Simulation summary

bare Pt(111), MoO2Cl2 adsorbed on a full inhibitor layer of acetylacetone (enol) (bound by Hacac → C5H7O2* + ½ H2; 2.4 per nm²), less one molecule per cell,, 1.67 nm² cell | r²SCAN+rVV10 | nearest-neighbour distance from the molecule's Cl to surface Pt: 2.41 Å | nearest-neighbour distance from the molecule's Mo to surface Pt: 2.50 Å | height of the precursor Mo atom above the topmost heavy atom of the undisturbed layer: -0.9 Å | net Bader charge on the adsorbed molecule: -0.26 e